We ran r2SCAN on Li₅Si₂As₄ in C2/m and found that its nearest neighbours (Si–As) is 2.34 Å and its nearest neighbours (Li–As) is 2.54 Å. When GaRh₂Sc₆ in Immm is calculated with r2SCAN, the electrons per atom (filled shells, Ga 4p) is 2.9 and the band centre from the Fermi level (filled shells, Ga 4p) is -2.01 eV.